{"formula": "wurtzite SiC", "case": "started as wurtzite", "xc": "rev-vdW-DF2", "E_f [eV per atom]": -0.25, "experiment": "SiC (phase not stated): formation enthalpy -65.3 kJ/mol (298 K)"}
{"formula": "SnGe3Se3Te", "sg": "Pm", "xc": "DFT-LDA", "E_f [eV per atom]": -0.19}